Simulation summary

HSE06 gives ordered In₀.₂Al₀.₈N (100) (I4̄) (3.5 Å thick) a mean nearest-neighbour distance of 1.809 angstrom, a geometric slab thickness excluding atomic radii of 2.660 angstrom and a shortest interatomic distance d_min of 1.730 angstrom. r2SCAN predicts that Cd₄HgS₃Se₂ (010) (R3m) (6.3 Å thick) has a mean nearest-neighbour distance of 2.528 angstrom, a geometric slab thickness excluding atomic radii of 4.735 angstrom and a shortest interatomic distance d_min of 2.464 angstrom. r2SCAN predicts that Al₃CoPd₂ (110) (P4/mmm) (8.2 Å thick) has a mean nearest-neighbour distance of 2.511 angstrom, a geometric slab thickness excluding atomic radii of 6.341 angstrom and a shortest interatomic distance d_min of 2.410 angstrom. HSE06+D3 gives a sheet of HgTeSe2 (C2/m) (3 layers) a mean nearest-neighbour distance of 2.570 angstrom, a height difference Δz between the highest and lowest atoms of 10.38 angstrom and an average spacing between neighboring layers of 3.881 angstrom. r2SCAN predicts that AlCuIrTi (110) (F4̄3m) (8.5 Å thick) has a mean nearest-neighbour distance of 2.551 angstrom, a geometric slab thickness excluding atomic radii of 6.508 angstrom and a shortest interatomic distance d_min of 2.478 angstrom. r2SCAN predicts that BBaRh (100) (P4/nmm) (9.7 Å thick) has a mean nearest-neighbour distance of 2.381 angstrom, a geometric slab thickness excluding atomic radii of 8.716 angstrom and a shortest interatomic distance d_min of 2.027 angstrom. PBEsol predicts that a (110) film of Ta5Mo4Co (about 9 Å thick, with Ni for the outermost Co) has a mean nearest-neighbour distance of 2.653 angstrom, a height difference Δz between the highest and lowest atoms of 6.760 angstrom and a first-neighbor distance from a substitutional site to the film's host atoms of 2.521 angstrom. r2SCAN predicts that the (001) surface of AuBiTe (P213) (13.8 Å film) has a mean nearest-neighbour distance of 2.844 angstrom, a geometric slab thickness excluding atomic radii of 12.46 angstrom and a shortest interatomic distance d_min of 2.803 angstrom. r²SCAN+D3(BJ) gives a sheet of Hf3TaS2Se6 (P2/m) (2 layers) a mean nearest-neighbour distance of 2.582 angstrom, a height difference Δz between the highest and lowest atoms of 9.419 angstrom and an average spacing between neighboring layers of 6.163 angstrom. PBEsol predicts that the (10-10) surface of Li3CeBi2 (P-3m1) (12.1 Å film) has a mean nearest-neighbour distance of 2.851 angstrom, a geometric slab thickness excluding atomic radii of 11.03 angstrom and a shortest interatomic distance d_min of 2.736 angstrom. r2SCAN gives the (110) surface of Sc3BiTe2 (I4/mmm) (8.8 Å film) a mean nearest-neighbour distance of 2.869 angstrom, a geometric slab thickness excluding atomic radii of 6.479 angstrom and a shortest interatomic distance d_min of 2.749 angstrom. r2SCAN predicts that HfN₄TiZr₂ (112̄0) (P6̄m2) (7.7 Å thick) has a mean nearest-neighbour distance of 2.111 angstrom, a geometric slab thickness excluding atomic radii of 6.243 angstrom and a shortest interatomic distance d_min of 1.984 angstrom. PBEsol predicts that a (110)-oriented film of CaPtZn₃ (approximately 10 Å in thickness, {112}-oriented in the parent tetragonal frame, lanthanum in place of the outermost calcium) has a mean nearest-neighbour distance of 2.572 angstrom, a height difference Δz between the highest and lowest atoms of 7.753 angstrom and a first-neighbor distance from a substitutional site to the film's host atoms of 2.983 angstrom. r²SCAN+rVV10 predicts that a nanosheet of MnPt₂Se₆ (C2/m) (2-layer) has a mean nearest-neighbour distance of 2.493 angstrom, a height difference Δz between the highest and lowest atoms of 8.637 angstrom and an average spacing between neighboring layers of 5.882 angstrom. PBEsol gives Co₂Fe (110) (C2/m) (13.6 Å thick) a mean nearest-neighbour distance of 2.344 angstrom, a geometric slab thickness excluding atomic radii of 12.35 angstrom and a shortest interatomic distance d_min of 2.235 angstrom. PBEsol gives Co₆Si₆Zr (101̄1) (P6/mmm) (7.3 Å thick) a mean nearest-neighbour distance of 2.323 angstrom, a geometric slab thickness excluding atomic radii of 6.115 angstrom and a shortest interatomic distance d_min of 2.248 angstrom.